Computed values

## SiO2 layer on Si(110), Si dangling bond (backed by three Si, a centre of the Pb family) near the interface, 0.8 Å into the Si from interface 2, total charge 0, reaction: Si• + H2 → Si-H + H
r2SCAN + transition-state theory with a kT/h prefactor results
remark: one path at one site in one model; the released atom ends up bonded, not free; the same calculation in HSE06 missed its lab check
common logarithm of the forward rate coefficient in s⁻¹, with zero-point correction, at 125 °C: 1.8
common logarithm of the forward rate coefficient in s⁻¹, with zero-point correction, at 400 °C: 6.6
decadic logarithm of the ZPVE-corrected rate constant of the reverse reaction in s⁻¹ at 125 °C: 10.7
decadic logarithm of the ZPVE-corrected rate constant of the reverse reaction in s⁻¹ at 400 °C: 11.8